r2SCAN gives a near-interface Si dangling bond (three Si–C back bonds) in Al2O3/4H-SiC(0001) after H addition (0.9 Å into the 4H-SiC from interface 1, the Si face, (0001), of 4H-SiC against Al2O3) (remark: one site in one model; shallow levels aren't counted; a lower structure may be missing) an equilibrium defect charge for any Fermi-level position in the band gap of 4H-SiC of 0.00 e.